First-principles data

Crystal  Symmetry  System  Functional  Result
barium trisulfide  Aea2  +2.4% uniaxial strain along [010]  DFT (r2SCAN)  d_max from Ba to its first coordination shell 3.490 Å; average strain perpendicular to the loading direction -1.023 %
BeZnS₂  P-4m2  -  optB88-vdW  E_form -1.10 eV atom⁻¹
Pt₃TeS₅  Cm  -  DFT-LDA  N(E) within ~0.4 eV of E_F 0.230 states/eV per atom
CoRu₃  P4/mmm  -  hybrid DFT (HSE06)  theoretical energy gap 0.00 eV